First-principles data

| Formula | Space group | System | Method | Remark | Result |
|---|---|---|---|---|---|
| P63mc phase of GaN incorporating 1.2×10²¹ Ge atoms per cm³ in place of 2.78% of its Ga atoms | - | periodic neutral impurities, r2SCAN lattice of the undoped host, spin-orbit coupling neglected | TASK on r2SCAN geometries | not checked against measurements | theoretical band gap of the undoped host 2.987 eV |
| ZrO2 with the monoclinic P21/c structure, Sc acceptors on 6.25% of the cation sublattice, O-site vacancies (1.56%) providing charge compensation | - | lattice-matched to the polar phase's (111) plane under 0% biaxial strain, own minimum-energy orientation, cation disorder from a single Zr30Sc2O63 SQS | r2SCAN+rVV10 | the monoclinic phase is strongly distorted | density 5.623 g/cm³; effective polar phonon frequency 272 cm-1 |
| hydroxylated (-111) face of monoclinic-phase HfO2 bearing 2.3 terminal and 2.3 bridging OH groups per square nanometer | - | surface O atom (bonded to 2 H and Hf; 0.5 Å above the adsorbate-free surface's top heavy atom) beside intact adsorbed CoCp(CO)2, surface concentration Γ = 0.76 nm⁻² | r2SCAN ΔSCF on r2SCAN+rVV10 geometries | its lab check passed, but had no case like this; a bond of the surface opens; less sure, as electrons probably drifted into a level that the hole pulls down | core-level O 1s binding energy (from the vacuum level of the adsorbate-free surface, calibrated to one measured line) 539.80 eV; core-level O 1s binding-energy shift (relative to the substrate's own line) 4.59 eV; final-state (screening) part of the O 1s shift (relative to the substrate's own line) 2.15 eV |
| Ru(0001), with a quarter layer of O in hcp hollows (2×2) | - | N atom (in C6H18N3Si; bonded to 2 C and Si; one of 3 alike) of reacted SiH(NMe2)3 (split into C6H18N3Si (on O) and H (on Ru)), coverage 0.99 per nm² | r2SCAN on r2SCAN+rVV10 geometries | other products may be lower | Bader charge of N (ground state) -1.57 e |
| diamond cubic Si | Fd-3m | Ga on Si's site next to interstitial C, net spin 1 μB at charge 0 and 0 μB at charge -1, in a metastable form at charge -1 | DD-r2SCAN | such values missed their lab check | emission width at 0 K (hole capture at charge -1) 0.12 eV |
| gas-phase dissociative electron attachment e⁻ + Ga(OiPr) → Ga⁻ + OiPr | - | - | r2SCAN-D4//ωB97X-D3(BJ) | not checked against measurements; an atom's spin-orbit lowering may be too small | thermochemical threshold energy at 0 K 3.61 eV |
| SrCu2Sb2 | P4/nmm, no. 129 | r2SCAN-relaxed structure | LAK + Boltzmann transport with a constant mean free path | not checked against measurements | transverse orbital magnetoresistance Δρ/ρ (averaged over three axes, with field times mean free path at 100 T nm) 4.0 %; transverse orbital magnetoresistance Δρ/ρ (averaged over three axes, with field times mean free path at 1000 T nm) 120 %; longitudinal orbital magnetoresistance Δρ/ρ (averaged over three axes, with field times mean free path at 100 T nm) 0.54 %; longitudinal orbital magnetoresistance Δρ/ρ (averaged over three axes, with field times mean free path at 1000 T nm) 7.8 % |
| inward diffusion of H at the Al-terminated RuAl(100) surface | - | the most weakly bound atom of an adsorbed layer of 9.8 H atoms/nm² (7 per cell), with the others left on the surface, from its most stable site on the surface to that up to 2.15 Å deep | BEEF-vdW on rescaled rev-vdW-DF2 geometries | not checked against measurements | overall barrier (without zero-point energy) 1.03 eV |
| bare W(110) | - | reaction Mo(PhEt)2 → C16H19Mo* + H* (by C-H scission; Mo(PhEt)2 = bis(ethylbenzene)molybdenum) at a full inhibitor layer of acetic acid (bound by AcOH → C2H3O2* + ½ H2; 7.4 per nm²), less one molecule per cell,, 1.48 nm² cell | rev-vdW-DF2//r2SCAN+rVV10 | not checked against measurements; an unconfirmed saddle | transition-state energy (relative to the separated reactants) 1.72 eV; activation barrier (from the adsorbed state) 2.24 eV; shift of the transition-state energy by the inhibitor (inhibited less uninhibited surface, each at its best site) 4.97 eV |
| Se_ad on the S-terminated surface of free-standing monolayer MoSSe (Janus 2H) | - | - | rev-vdW-DF2 | not checked against measurements | binding energy of the free neutral atom to the sheet (positive if bound) 1.65 eV |
| Hf0.5Zr0.5O2 with the monoclinic P21/c structure, Cr acceptors on 18.8% of the cation sublattice, O-site vacancies (4.69%) providing charge compensation | - | fully relaxed Hf13Zr13Cr6O61 supercell, one special quasi-random structure | r2SCAN+rVV10 | the atoms moved further after the cell was relaxed, which leaves some stress | mean Bader charge of Cr 1.86 e; mean Bader charge of Hf 2.71 e; mean Bader charge of Zr 2.68 e; mean Bader charge of O -1.33 e |
| diamond-cubic Ge | Fd-3m | interstitial Ge, at the measured lattice, charge +1, spin 1/2, about Cs symmetry, nucleus: Ge with 4 Ge at 2.43 to 2.50 Å, 3.63 Å from the atom with the most spin | r2SCAN on HSE06 geometries | this charge is never the stable one; the isotropic part lacks core polarization | isotropic ⁷³Ge hyperfine coupling a -25.9 MHz; axial ⁷³Ge hyperfine coupling b (A∥ = a + 2b) -3.56 MHz |